Computed values

At the LDA on r²SCAN+rVV10 geometries level, a free-standing (001) slab of polar orthorhombic (Pca21) ZrO2 with 6 cation layers (polar direction c, 1×2 lateral cell, positive face capped with 2 OH⁻ and negative face with 2 H⁺, 1 Zn atoms on the Zr sublattice and 1 vacant O site per 53 Å² cell, dopants confined to the outermost cation layer of the negative-polarity face) (remark: the same calculation in r2SCAN+rVV10 missed its lab check; the doped film is only metastable with the dopants in the middle; includes a rearrangement of a face with the dopants in the middle) shows a ΔE_seg from the slab center, negative if favorable of -1.162 eV per Zn.